Simulation summary

Formula, Case, Theory, Remark, Result, experiment
hexagonal NbN (10-10)/tetragonal Cu2ZnSnSe4 (100) stack, -, r2SCAN+rVV10 with HSE06 band edges, this method failed a lab check: a barrier's change between two metals on one substrate, electron Schottky barrier 0.07 eV; hole Schottky barrier 0.69 eV, -
amorphous Al2O3/InAs gate stack, -, r2SCAN with hybrid band edges, a learned potential made the glass; this method failed its lab check, electron injection barrier 3.353 eV; hole injection barrier 3.661 eV, -
I4/mmm TiAl3(101) on R3m GeTe(11-20), -, r2SCAN+rVV10 with HSE06 band edges, this method failed a lab check: a barrier's change between two metals on one substrate, electron Schottky barrier 0.41 eV, -
C40 NbGe2 (10-10)/orthorhombic Sr2Ta2O7 (010) stack, -, r2SCAN+rVV10 with HSE06 band edges, this method failed a lab check: a barrier's change between two metals on one substrate, electron Schottky barrier -0.01 eV; hole Schottky barrier 4.37 eV, -
hydrogen interstitial at the interface between type-A CoSi2(111) and Si(111), 1.95·10¹⁴ at./cm², r²SCAN, an idealized interface; this method failed its lab check, electron Schottky barrier height 0.29 eV; p-type Schottky barrier height 0.48 eV, -
film of BeAu on Si (111), -, r2SCAN with HSE06 band edges, this method failed its lab check, electron Schottky barrier 0.62 eV; hole Schottky barrier 0.50 eV, -
orthorhombic Ni3B (010)/trigonal HfSe2 (0001) stack, -, r2SCAN+rVV10 with HSE06 band edges, this method failed a lab check: a barrier's change between two metals on one substrate, electron Schottky barrier 0.20 eV; hole Schottky barrier 0.80 eV, -
rock-salt TbAs (100)/tetragonal LaOBr (001) stack, -, r2SCAN+rVV10 with HSE06 band edges, this method failed a lab check: a barrier's change between two metals on one substrate; 4f levels left out, electron Schottky barrier 1.23 eV; hole Schottky barrier 3.79 eV, -
film of HfGe2 on CdSe (0001), -, r2SCAN with HSE06 band edges, this method failed a lab check: a barrier's change between two contacts on one III–V crystal; this method failed a lab check: a barrier's change between two nitrides or other such compounds on Si or Ge, electron Schottky barrier -0.60 eV; hole Schottky barrier 2.01 eV, -
Sb (0001) on a zircon-type YPO4 (100) substrate, -, r2SCAN+rVV10 with HSE06 band edges, -, electron Schottky barrier 3.57 eV, -
monolayer HfSe2 on a W (111) electrode, -, r2SCAN+rVV10 with HSE06 band edges, "this method failed a lab check: a barrier's change between two contacts, against spectra", electron Schottky barrier 0.255 eV; hole Schottky barrier 0.881 eV, -
film of Bi on AlGaSb2 (001), -, r2SCAN with HSE06 band edges, this method failed a lab check: a barrier's change between two contacts on one III–V crystal; this method failed a lab check: a barrier's change between two nitrides or other such compounds on Si or Ge, electron Schottky barrier 0.56 eV; hole Schottky barrier 0.29 eV, -
film of WSi2 on InAs (100), -, r2SCAN with HSE06 band edges, this method failed a lab check: a barrier's change between two contacts on one III–V crystal; this method failed a lab check: a barrier's change between two nitrides or other such compounds on Si or Ge, electron Schottky barrier -0.28 eV; hole Schottky barrier 0.53 eV, -
P6/mmm ZrB2(10-11) on Fm-3m MgO(100), -, r2SCAN+rVV10 with HSE06 band edges, this method failed a lab check: a barrier's change between two metals on one substrate, electron Schottky barrier 3.06 eV; hole Schottky barrier 3.63 eV, -
orthorhombic YSi (010)/orthorhombic BaNb2O6 (001) stack, -, r2SCAN+rVV10 with HSE06 band edges, this method failed a lab check: a barrier's change between two metals on one substrate, electron Schottky barrier 0.38 eV; hole Schottky barrier 3.96 eV, -
amorphous Si0.8Sc0.2O1.63N0.18/monolayer WS2 gate stack, -, r2SCAN with hybrid band edges, a learned potential made the glass; this method failed its lab check, electron injection barrier 2.322 eV; hole injection barrier 3.002 eV, -
film of CoPt3 on GaN (000-1), -, r2SCAN with HSE06 band edges, this method failed its lab check, electron Schottky barrier 0.99 eV; hole Schottky barrier 2.16 eV, -
film of YRh5 on Si (110), -, r2SCAN with HSE06 band edges, this method failed its lab check, electron Schottky barrier 0.46 eV; hole Schottky barrier 0.66 eV, -
amorphous Y0.6Ga0.4O1.5/monolayer MoTe2 gate stack, -, r2SCAN with hybrid band edges, a learned potential made the glass; this method failed its lab check, electron injection barrier 1.876 eV; hole injection barrier 2.233 eV, -
film of LaRh3 on ZnO (0001), -, r2SCAN with HSE06 band edges, this method failed its lab check, electron Schottky barrier -0.40 eV; hole Schottky barrier 2.90 eV, -
amorphous Ta0.9Sm0.1O2.4/GaN gate stack, -, r2SCAN with hybrid band edges, a learned potential made the glass; this method failed a lab check: barrier for electrons; 4f levels left out, electron injection barrier 1.222 eV, -
Nb(110) on YAlO3(100) (orthorhombic perovskite structure), -, r2SCAN+rVV10 with HSE06 band edges, -, electron Schottky barrier 2.53 eV, -
orthorhombic Cu3Sn (021)/orthorhombic Sb2Se3 (100) stack, -, r2SCAN+rVV10 with HSE06 band edges, this method failed a lab check: a barrier's change between two metals on one substrate, electron Schottky barrier 0.50 eV; hole Schottky barrier 0.84 eV, -
monolayer α-In2Se3 (tetrahedral In down) on TiTe2, -, r2SCAN+rVV10 with HSE06 band edges, "this method failed a lab check: a barrier's change between two contacts, against spectra", electron Schottky barrier 0.97 eV; hole Schottky barrier 0.567 eV, -
amorphous Hf0.8Mg0.2O1.8/GaN gate stack, -, r2SCAN with hybrid band edges, a learned potential made the glass; this method failed a lab check: barrier for electrons, electron injection barrier 1.969 eV, -
Al in place of Ge at the interface of NiGe(010) on Ge(001), 1.55×10¹⁴ per cm², HSE06, a lone dopant may differ; an idealized interface; the same calculation in r2SCAN failed its lab check, electron Schottky barrier height 0.66 eV; p-type Schottky barrier height 0.09 eV, -
amorphous SrTiO3/GaN gate stack, -, r2SCAN with hybrid band edges, a learned potential made the glass; this method failed a lab check: barrier for electrons, electron injection barrier 1.774 eV, "the interface of GaN with SrTiO3: conduction band offset 0.2 eV (GaN's edge is the higher, MBE film, XPS)"
Ru (0001) on a Si-ended X1 oxyorthosilicate-type La2SiO5 (010) substrate, -, r2SCAN+rVV10 with HSE06 band edges, -, electron Schottky barrier 2.27 eV, -
TaN (10-11) (P-6m2)/cubic La2O3 (110) stack, -, r2SCAN+rVV10 with HSE06 band edges, this method failed a lab check: a barrier's change between two metals on one substrate, electron Schottky barrier 0.47 eV; hole Schottky barrier 4.44 eV, -
cubic Ca (100)/monoclinic Y2SiO5 (11-1) stack, -, r2SCAN+rVV10 with HSE06 band edges, this method failed a lab check: a barrier's change between two metals on one substrate, electron Schottky barrier 1.17 eV; hole Schottky barrier 5.39 eV, -
tetragonal Nb3Si (110)/cubic LaAlO3 (110) stack, -, r2SCAN+rVV10 with HSE06 band edges, this method failed a lab check: a barrier's change between two metals on one substrate, electron Schottky barrier 0.78 eV; hole Schottky barrier 4.09 eV, -
P42/mnm IrO2(100) on R-3m RbTbS2(10-14), -, r2SCAN+rVV10 with HSE06 band edges, this method failed a lab check: a barrier's change between two metals on one substrate; 4f levels left out, electron Schottky barrier 1.91 eV; hole Schottky barrier 1.22 eV, -